Simulation summary

| Compound | Symmetry | System | Theory | Remark | Result |
|---|---|---|---|---|---|
| Mg₃RhPd₂Ga₃ | P6̄2m, hexagonal | neutral V_Mg, 27-atom host supercell, chemical potentials taken from the elemental phases | MS0 | doubtful: it includes the strain energy of another functional's geometry | energy of formation 1.97 eV |
| HfCoNi₄ | F4̄3m, cubic | neutral V_Co, 24-atom host supercell, chemical potentials taken from the elemental phases | mBEEF | doubtful: it includes the strain energy of another functional's geometry | energy of formation 1.78 eV |
| Ga₅PAs₂Sb₂ | Cm, monoclinic | (010) surface plane, 4.1 Å thin film | HSE06 | - | ionisation energy 5.55 eV |
| Ti4Co7Ge6 | Im-3m | - | r2SCAN | - | DOS within ~0.4 eV of EF 0.739 states/eV per atom |
| Hf₃Te₂ | I4/mmm, tetragonal | Sc_Hf (10-fold site), 1 of 15 replaced | r2SCAN | doubtful: it includes the strain energy of another functional's geometry | substitution energy E_sub 0.11 eV |
| Y₂Pt₂Pd₄B | I4/mmm, tetragonal | neutral V_Pd, 36 atoms per supercell | HISS | - | DOS within ~0.4 eV of EF 0.263 states/eV per atom |
| MgMoF6 | R-3 | Ta substituting for Mo, 1 in 4 | HSE06 | - | total magnetization of the cell 7 μ_B; largest atomic spin magnetic moment 2.043 μ_B |
| In7GaSe6S2 | P1 | neutral Se vacancy (site 3 of 6), 32-atom cell, from the pure elements | HSE06+D3(BJ) | doubtful: it includes the strain energy of another functional's geometry | energy of formation 2.79 eV |
| Ga₃AlP₂As₂ | Pm, monoclinic | - | HSE06 | - | cell volume per atom 21.6 Å^3/atom |
| Zr₄SeS₃ | I4mm, tetragonal | - | MACE-MPA-0 (machine-learned potential) | - | cell volume per atom 19.0 Å^3/atom |
| TiRhAs | - | (110)-oriented film, about 8 Å thick, orientation given in the ordered crystal's axes, with antimony in place of the outermost arsenic | r2SCAN | - | work function φ 4.24 eV |
| V₅WRu₄ | P4/mmm, tetragonal | (110) surface plane, 8.5 Å thin film | r²SCAN+SOC | - | DOS within ~0.2 eV of EF 0.926 states/eV per atom |
| HgZn4S2Te3 | R3m | neutral S vacancy (site 1 of 2), 40-atom cell | PBEsol | - | calculated E_LUMO − E_HOMO 0.000 eV |
| NbCo | P6₃/mmc, hexagonal | neutral V_Nb (6-fold site), 36 atoms per supercell | r2SCAN | - | DOS within ~0.4 eV of EF 1.103 states/eV per atom |
| Sc5ZrIn4 | P4/mmm | (110) surface, 9.3 Å film | LDA | doubtful: it includes the strain energy of another functional's geometry | surface energy per unit area 1.37 J m-2 |
| Cs2MoBr6 | Fm-3m | neutral He interstitial, 36-atom cell, from the pure elements | PET-OMat-S (machine-learned potential) | - | energy of formation 0.17 eV |